| Formula | Symmetry | Case | Theory | Average electron effective mass [m_0] |
|---|---|---|---|---|
| rock-salt NaCl | - | at 4 GPa | DFT (PBEsol) | 0.38 |
| TiNiSi | F-43m | - | DFT-LDA | 0.85 |